DFT results

Sc4As3Se (Cmmm) was studied in a learned potential, at 300 K with vibrations, on a structure that the potential relaxed and DFT didn't, where its V(300 K) from an ML potential including phonons equals 20.31 Å³ per atom.
Within a learned potential, at 300 K with vibrations, on a structure that the potential relaxed and DFT didn't, Zr2TaB6 (P6/mmm) is found to have a V(300 K) from an ML potential including phonons of 9.83 Å³ per atom.